DFT results

compound & space group & case & method & result \\
\hline
Mo6Ta & No. 166 & (0001)-oriented surface, 12.7 Å film & DFT (r2SCAN) & mean distance to the closest neighbouring atom 2.651 angstrom; slab thickness between the outermost nuclei 11.46 angstrom; min. internuclear distance 2.528 angstrom \\
VTaO4 & P21/c & (010) surface, 4.7 Å film & hybrid DFT (HSE06) & mean distance to the closest neighbouring atom 1.876 angstrom; slab thickness between the outermost nuclei 4.417 angstrom; min. internuclear distance 1.837 angstrom \\
ordered Cd0.25Hg0.75Te & No. 160 & (11-20)-oriented surface, 6.9 Å film & DFT (r2SCAN) & mean distance to the closest neighbouring atom 2.792 angstrom; slab thickness between the outermost nuclei 5.046 angstrom; min. internuclear distance 2.778 angstrom \\
CuGeHf2 & - & (010) slab, about 8 Å thick (on the ordered crystal's own axes), with Au for the outermost Cu & DFT-PBEsol & mean distance to the closest neighbouring atom 2.569 angstrom; thickness between the outermost atoms 6.074 angstrom; distance from a substituent to the closest unsubstituted atom of the slab 2.735 angstrom \\
CuRh8 & No. 139 & (110)-oriented surface, 5.6 Å film & DFT (r2SCAN) & mean distance to the closest neighbouring atom 2.598 angstrom; slab thickness between the outermost nuclei 3.611 angstrom; min. internuclear distance 2.593 angstrom \\
AgCo2Sn4 & No. 166 & (10-11)-oriented surface, 7.1 Å film & DFT (r2SCAN) & mean distance to the closest neighbouring atom 2.578 angstrom; slab thickness between the outermost nuclei 5.801 angstrom; min. internuclear distance 2.515 angstrom \\
Pd4Ni & - & (001) film, about 9 Å thick ({100} on the underlying cubic axes), with Au for the outermost Pd & DFT-PBEsol & mean distance to the closest neighbouring atom 2.624 angstrom; thickness between the outermost atoms 7.615 angstrom; distance from a substituent to the closest unsubstituted atom of the slab 2.854 angstrom \\
MgRuNiGa & F-43m & (110) surface, 4.2 Å film & DFT (r2SCAN) & mean distance to the closest neighbouring atom 2.542 angstrom; slab thickness between the outermost nuclei 3.184 angstrom; min. internuclear distance 2.498 angstrom \\